Simulation summary

| crystal | space group | system | theory | remark | result | lab value |
|---|---|---|---|---|---|---|
| HfTiOS | #160 | - | DFT-PBEsol | - | direction-averaged ρλ 12.31 10⁻¹⁶ Ω m²; ρλ figure of merit for basal-plane transport 11.01 10⁻¹⁶ Ω m²; out-of-plane (c-axis) ρλ product 16.16 10⁻¹⁶ Ω m²; Voigt-Reuss-Hill Poisson ratio ν$_{VRH}$ 0.279; polycrystalline longitudinal elastic wave velocity v$_l$ 5.986 km s⁻¹; v$_t$ (polycrystal) 3.316 km s⁻¹ | - |
| ZrAgGa2 | P4/mmm | - | SOGGA | without LO-TO splitting | ω$_{max}$(Γ) 232 1/cm | - |
| cubic rubidium tantalate | - | in the KTaO$_3$ lattice | DFT-HSE06 | - | theoretical direct band gap 3.898 eV | - |
| Au$_2$ZnSiS$_4$ | #31 | (001)-plane biaxial strain: -3.6%, cell clamped out of plane | DFT-r2SCAN | - | strain energy per atom 14.08 meV atom⁻¹; average in-plane normal stress (+ tensile, − compressive) -3.437 GPa | - |
| Ge$_3$SiC$_4$ | #187 | - | r²SCAN+rVV10 | - | theoretical energy band gap 1.70 eV | - |
| In$_4$AlAs$_5$ | #44 | - | DFT-PBEsol | without LO-TO splitting | ω$_{max}$(Γ) 336 1/cm | - |
| Y$_2$SiSe | #166 | - | r²SCAN-L | - | DOS near E$_F$ (about ±0.2 eV) 0.179 states/eV per atom; mean carrier speed at the Fermi energy 4.684 10⁵ m/s | - |
| Y$_2$RuNiZn | #44 | (001) biaxial strain, ε = +1% | PBEsol+DMFT | - | highest long-lived on-site d-electron moment in the paramagnetic (PM) phase 0.090 μ_B; largest unscreened (instantaneous) d-shell local moment 1.448 μ_B; m*/m$_{band}$ 1.137 | - |
| trigonal RbScGeCl6 | P312 | (10-10) plane strained biaxially by -1.5% | DFT-HSE06 | - | density ρ 2.418 g/cc; average nearest-neighbor distance 2.597 Å; shortest center-to-vertex distance in the Ge coordination polyhedron 2.620 Å; longest Ge–X distance (X = first-shell neighbor) 2.730 Å; ε$_{zz}$ (z normal to the (10$\bar{1}$0) plane) 1.677 % | - |
| cinnabar (HgS) | P3221 | - | rev-vdW-DF2 | - | lattice parameter along the a axis 4.199 Å; lattice constant c 9.543 Å; density ρ 7.954 g/cc; average nearest-neighbor distance 2.406 Å | a = 4.149, c = 9.495 Å (α, cinnabar), density 8.1 g/cm³ (alpha, 298 K) |
| CdSnAsSb | #8 | - | rev-vdW-DF2 | - | DOS near E$_F$ (about ±0.4 eV) 0.121 states/eV per atom | - |
| wurtzite indium(III) antimonide | - | under uniaxial strain of -0.75% in the [0001] direction | DFT-PBEsol | - | lowest zone-centre optic mode frequency (negative when imaginary) 27.00 1/cm | - |
| TaNb | #67 | in the TaW lattice | HSEsol | - | DOS near E$_F$ (about ±0.2 eV) 1.082 states/eV per atom; mean carrier speed at the Fermi energy 5.420 10⁵ m/s | - |
| MnGaSi | #139 | (001)-plane biaxial strain: +2%, cell clamped out of plane | DFT-r2SCAN | - | DOS near E$_F$ (about ±0.2 eV) 0.412 states/eV per atom; strain energy per atom 11.73 meV atom⁻¹; average in-plane normal stress (+ tensile, − compressive) 6.825 GPa | - |
| Sc2RuNi | Fm-3m | - | DFT-r2SCAN | - | density ρ 6.486 g/cc; average nearest-neighbor distance 2.748 Å; lattice parameter along the a axis 6.347 Å; average nearest-neighbor distance at the 8-coordinate Ni site 2.748 Å | - |
| HfTeHBr | #8 | - | r²SCAN+rVV10 | - | volume 20.8 Å³/atom | - |